At the ωB97X-D3(BJ) level, gaseous GeFBr3⁻ (doublet, anion of: tribromofluorogermane) shows a largest Br–Ge–F bond angle of 99 °.